Computed values

- As₄O₆ (#217): G0W0@r²SCAN (with r²SCAN's spin-orbit coupling added) theoretical E_g^dir (G0W0+SOC) 5.83 eV, theoretical E_g,dir − E_g (G0W0+SOC) 0.00 eV
- K₃Na₂Ag₃Sn₄O₁₂ (#12), palladium incorporated on the silver sublattice: the study of a defect (r²SCAN, against HSE06's band edges) defect formation enthalpy at mid-gap E_F under the growth conditions most favourable to the defect 1.61 eV
- orthorhombic CdSnN₂, (120) slab: r²SCAN IP 4.68 eV
- ZnWN₂ (#194): r²SCAN volume 11.4 Å³/atom
- RbAg₂I₃ (#62): r²SCAN+rVV10 volume 36.9 Å³/atom
- NdPaO₄ (#166): r²SCAN (on a learned potential's structures, which DFT didn't relax again where its forces were small, with any size correction from that potential's own relaxations) interstitial Cu migration barrier along the lowest-energy path 1.91 eV
- Li₂NiO₃ (#12): r²SCAN+U volume 7.9 Å³/atom
- As₄S₄ (#15), (201̄) slab: r²SCAN+rVV10 E_surf 0.19 J/m2